Computed values

At the rSCAN level, LiTiRhSi [F-43m, cubic] shows a computed minimum direct band gap of 1.789 eV.

According to rev-vdW-DF2, CaAlGaSe4 [Ama2, orthorhombic] has a computed minimum direct band gap of 2.325 eV.